According to r²SCAN, KNa3Co2O6 in P1 has a calculated energy band gap of 1.17 eV.
According to r²SCAN, cubic Rh3La5Sb2 in I2_13 (non-spin-polarized) has a calculated energy band gap of 0.00 eV.
At the r2SCAN+rVV10 level, Na4P2S7 in Cm shows a calculated energy band gap of 2.48 eV.
At the GGA-PBE level, Cs3BiTe3 in Cmc21 shows a calculated energy band gap of 1.34 eV.
According to DD-r2SCANH with spin-orbit coupling, monoclinic NbRhO4 in P2_1 has a calculated energy band gap of 1.91 eV.
According to HSE06, MgLu2S4 thiospinel has a calculated energy band gap of 2.86 eV.
At the HSE06 level, rhombohedral Bi4TeSe2 in R-3m shows a calculated energy band gap of 0.00 eV.
At the r²SCAN level, tetragonal FeAsO4 (ferric arsenate) in I4_1md shows a calculated energy band gap of 0.46 eV.
At the HSE06 level, orthorhombic LiSiON in Pca2_1 shows a calculated energy band gap of 7.14 eV.
At the HSE06 level, fluorite CdF2 in Fm-3m shows a calculated energy band gap of 5.26 eV. Measurements on it find a band gap of 8.0 eV (approximate value).
According to HSE06, K2CeAg2S4 in C2/m has a calculated energy band gap of 1.39 eV.
According to HSE06, cubic rubidium hexafluorogermanate in Fm-3m has a calculated energy band gap of 8.87 eV.
At the r²SCAN level, monoclinic Ga2Zn2CuV in C2/m shows a calculated energy band gap of 0.00 eV.
At the HSE06 level, orthorhombic Pt2PdZnO6 in Cmmm shows a calculated energy band gap of 2.18 eV.
At the DD-r2SCANH level, KNaAl2S4 in I-4 shows a calculated energy band gap of 5.82 eV.
At the r²SCAN level, monoclinic HfMgY2S6 in P2_1/c shows a calculated energy band gap of 2.18 eV.
At the HSE06 level, orthorhombic Rb2PdBr4 (rubidium tetrabromopalladate) in Cmce shows a calculated energy band gap of 1.29 eV.
At the HSE06 level, IrCu3H6 in P-31c shows a calculated energy band gap of 0.57 eV.
According to HSE06, B2CS in Pna21 has a calculated energy band gap of 2.35 eV.
According to r2SCAN+rVV10, Tl2Cd3Te4 in I-42d has a calculated energy band gap of 1.23 eV.
At the r²SCAN level, monoclinic CsGe in C2/c shows a calculated energy band gap of 1.65 eV.
At the HSE06 level, rhombohedral Be3SrLiF9 in R3 shows a calculated energy band gap of 9.53 eV.
At the HSE06 level, K2CN2 in C2/m shows a calculated energy band gap of 4.74 eV.
According to r2SCAN+rVV10, tetragonal SnMgTl2Te4 in I-42m has a calculated energy band gap of 0.76 eV.
According to r²SCAN, tetragonal Al5Ni2Ti in P4/mmm has a calculated energy band gap of 0.00 eV.
According to DD-r2SCANH with spin-orbit coupling, defect chalcopyrite CdGa2S4 in I-4 has a calculated energy band gap of 3.88 eV. Measurements on it find a band gap of 3.44 eV (defect chalcopyrite, 298 K).
At the HSE06 level, monoclinic PdPb2Br6 in P2_1/c shows a calculated energy band gap of 2.08 eV.
According to GGA-PBEsol, TlCo2Te2 in I4/mmm has a calculated energy band gap of 0.00 eV.
At the DD-r2SCANH with spin-orbit coupling level, monoclinic TaCl4 (tantalum tetrachloride) in C2/m shows a calculated energy band gap of 3.03 eV.
At the GGA-PBE level, triclinic Ag12Te5S2 in P1 shows a calculated energy band gap of 0.00 eV.
According to HSE06, monoclinic K2HAsO4 in P2_1 has a calculated energy band gap of 5.73 eV.
At the HSE06 level, orthorhombic KAs2Te in Pnma shows a calculated energy band gap of 1.35 eV.